With r2SCAN, we obtain for BaZn(CO3)F2 (P63/m) a specific isochoric heat capacity c_v at T = 298 K of 0.488 J/g·K.